DFT results

amorphous Ta31Hf28Ti21Ge20 oxide was studied in r2SCAN+rVV10 (remark: a learned potential made the glass; this method failed its lab check; its conductivities tend to be low), where its Allen–Feldman κ at 100 K equals 0.352 W/mK, its Allen–Feldman κ at 150 K equals 0.479 W/mK, its Allen–Feldman κ at 200 K equals 0.574 W/mK, its Allen–Feldman κ at 250 K equals 0.646 W/mK, its Allen–Feldman κ at 400 K equals 0.771 W/mK and its Allen–Feldman κ at 500 K equals 0.813 W/mK. amorphous Fe67.5P15C10V7.5 was studied in r²SCAN (remark: a learned potential made the glass), where its mass density equals 6.88 g/cm³. amorphous Si₀.₇P₀.₃O₂.₁₅ was studied in r²SCAN (remark: a learned potential made the glass), where its zero-frequency dielectric constant equals 4.365. Within a learned potential, amorphous Si₀.₄₅Ta₀.₄₃Y₀.₁₂O₂.₁₅₅ is found to have a mass density of 4.747 g/cm³, a number of atoms per unit volume of 66.483 atoms/nm³ and an average cation coordination number of 4.921. Within HSE06, interstitial Co in amorphous Al2O3 (mean over sites) (remark: this method missed its lab check; a learned potential made the glass) is found to have a vertical transition level (+3 → +2) relative to the valence band maximum of 1.33 eV, a vertical charge transition level below the CBM, charge +3 to +2 of 4.14 eV, a vertical transition level (+2 → +1) relative to the valence band maximum of 4.34 eV, a vertical charge transition level below the CBM, charge +2 to +1 of 1.12 eV, a vertical transition level (+1 → +2) relative to the valence band maximum of 1.40 eV and a vertical charge transition level below the CBM, charge +1 to +2 of 4.06 eV. Within r2SCAN with HSE06's shift, amorphous Se₇₃Si₂₇ (remark: a learned potential made the glass; this method failed a lab check: Tauc gap, between like materials) is found to have a calculated Tauc-plot optical bandgap of 2.072 eV. amorphous Al₀.₇₅Si₀.₂₅O₁.₆₂₅ was studied in r2SCAN+rVV10 (remark: a learned potential made the glass), where its mean Born charge of Al equals 2.79 e, its mean Born charge of O equals -1.78 e and its mean Born charge of Si equals 3.19 e. amorphous Si72Li28 oxide was studied in r2SCAN+rVV10 (remark: a learned potential made the glass; this method failed its lab check; its conductivities tend to be low), where its κ_AF(300 K) equals 0.950 W/mK and its thermal diffusivity coefficient at 300 K equals 0.504 mm²/s.